{"compound": "amorphous InGaZnO4 generated with a cooling rate of 3 K/ps", "system": "O atom (bonded to 1 In and 2 Ga at 1.82 to 2.29 Å), melt-quench model no. 8, without defects", "method": "r²SCAN with semicore states", "remark": "such values missed their lab check; a learned potential made the glass", "quadrupole coupling C_Q of ¹⁷O [MHz]": 4.47}